DFT results

Task: estimate the r²SCAN result for Ti2Fe3Sn (P-3m1).
Answer: ρ 7.31 g/cm³, energy above the convex hull of competing phases 71 meV/atom, crystal binding energy relative to isolated atoms 4.60 eV/atom and density of states at the Fermi energy 0.64 per eV per atom

Task: estimate the r²SCAN result for Nb₂B (Cmcm).
Answer: ρ 7.96 g/cm³, energy above the convex hull of competing phases 49 meV/atom, crystal binding energy relative to isolated atoms 6.90 eV/atom and density of states at the Fermi energy 0.60 per eV per atom